SevenNet-0 (machine-learned potential) run on rhombohedral ruthenium cobalt silicide RuCo3Si4 (space group R3, #146), -3% uniaxial deformation along [1-100] finished: energy relative to the unstrained cell = 6.461 meV/atom, uniaxial stress, positive in tension = -6.180 GPa
PW91 run on cubic silver indium sulfide AgIn5S8 (space group F-43m, #216), ε_biax = +2% in the (001) plane, all other strains zero finished: energy relative to the unstrained cell = 7.333 meV/atom, mean in-plane stress, positive in tension = 2.279 GPa
MACE-MPA-0 (machine-learned potential) run on Sn3GeO8 (space group C2/m), -4.5% uniaxial strain along [100] finished: energy relative to the unstrained cell = 10.13 meV/atom, uniaxial stress, positive in tension = -5.909 GPa
PET-OMAD-S (machine-learned potential) run on trigonal yttrium indium nitride Y2InN3 (space group P-3m1, #164), -2% uniaxial deformation along [0001] finished: energy relative to the unstrained cell = 4.677 meV/atom, uniaxial stress, positive in tension = -5.400 GPa
MACE-MPA-0 (machine-learned potential) run on trigonal tantalum tungsten molybdenum carbide TaW2Mo2C5 (space group P3m1, #156), applied [1-100]–[0001] shear of +4.5% finished: energy relative to the unstrained cell = 8.389 meV/atom, shear stress = 5.684 GPa
PBE run on SnSi4 (space group Cm), -1% biaxial strain in the (010) plane finished: energy relative to the unstrained cell = 2.420 meV/atom, mean in-plane stress, positive in tension = -1.692 GPa
PET-MAD-S 1.6 (machine-learned potential) run on ZrHfMo4N6 (space group P-3m1), -3% uniaxial strain along [0001], other dimensions held finished: energy relative to the unstrained cell = 18.72 meV/atom, uniaxial stress, positive in tension = -19.13 GPa
non-SCC DFTB (tight binding) run on cubic Si5C3 (space group P-43m, #215), (001) in-plane biaxial strain of +3% finished: energy relative to the unstrained cell = 15.99 meV/atom, mean in-plane stress, positive in tension = 5.705 GPa
MACE-MPA-0+D3(BJ) (machine-learned potential) run on monoclinic Sn2S3Se (space group Cm, #8), ε_biax = +1.5% in the (100) plane, all other strains zero finished: energy relative to the unstrained cell = 5.246 meV/atom, mean in-plane stress, positive in tension = 2.328 GPa
PBE run on tetragonal molybdenum tungsten oxide MoWO6 (space group P4mm, #99), -3.6% uniaxial deformation along [110], cell otherwise fixed finished: energy relative to the unstrained cell = 29.42 meV/atom, uniaxial stress, positive in tension = -18.53 GPa
PBEsol run on hexagonal ZrSiO4 (space group P6_3mc, #186), ε_biax = +3% in the (0001) plane, all other strains zero finished: energy relative to the unstrained cell = 29.12 meV/atom, mean in-plane stress, positive in tension = 6.331 GPa
PET-OMat-S (machine-learned potential) run on Pd3AuCu4 (space group Pmm2), -3% uniaxial strain along [001] finished: energy relative to the unstrained cell = 6.492 meV/atom, uniaxial stress, positive in tension = -5.182 GPa